Simulation summary

At the hybrid DFT (HSE06) level, Ge on Si's site next to a vacancy of C in 4H-SiC [P63mc] (on the hexagonal site of Si and the quasi-cubic site of C, net spin 1 μB at charge -1 and 0 μB at charge -2) (remark: such values missed their lab check) shows a luminescence band width at 0 K for capture of a hole by the defect with charge -2 of 0.34 eV. At the DD-r2SCAN level, C replacing O in ordered Hf₀.₅Zr₀.₅O₂ [No. 7] (at an O site coordinated by 2 Hf and 2 Zr (mean distance 2.19 Å), magnetic moment 0 μB in charge state +2 and 1 μB in charge state +1, metastable configuration in charge state +2) (remark: one charge is never the lowest (negative U); such values missed their lab check) shows a 0 K emission peak width (FWHM) for capture of a CBM electron by the +2 charge state of 0.56 eV. According to DD-r2SCAN, the Cd–vacancy complex (Cd_{Ga}–Va_{Ga}) in wurtzite GaN (N↑ − N↓ equivalent to 1 μB at q = +1 and 0 μB at q = 0) (remark: the same atoms are lower as another defect; such values missed their lab check) has a 0 K emission peak width (FWHM) for capture of a CBM electron by the +1 charge state of 0.43 eV. According to hybrid DFT (HSE06), Ni replacing Si in sinoite (Si₂N₂O) (N↑ − N↓ equivalent to 4 μB at q = 0 and 3 μB at q = -1) (remark: the spin is unsure; such values missed their lab check) has a 0 K emission peak width (FWHM) for capture of a CBM electron by the 0 charge state of 0.62 eV. According to HISS, the Ca–vacancy complex (Ca_{Ga}–Va_{O}) in monoclinic Ga₂O₃ (Ga site with 6 O neighbours at a mean 2.00 Å and O site with 3 Ga neighbours at a mean 1.87 Å, magnetic moment 1 μ_B at q = 0 and 0 μ_B at q = -1, metastable configuration at q = 0) (remark: one charge is never the lowest (negative U); such values missed their lab check) has a 0 K emission peak width (FWHM) for capture of a CBM electron by the 0 charge state of 0.56 eV. At the DFT (r2SCAN) level, the Be–H complex (Be_{Al}–Hᵢ) in wurtzite AlN [No. 186] (N↑ − N↓ equivalent to 1 μB at q = -1 and 0 μB at q = -2) (remark: one charge is never the lowest (negative U); the pair isn't bound at some charges; such values missed their lab check) shows a luminescence band width at 0 K for capture of a hole by the defect with charge -2 of 0.60 eV. According to HISS, Tc replacing Al in α-Al₂O₃ (N↑ − N↓ equivalent to 1 μB at q = -1 and 0 μB at q = -2) (remark: a lower electronic state was found; such values missed their lab check) has a luminescence band width at 0 K for capture of a hole by the defect with charge -2 of 0.74 eV.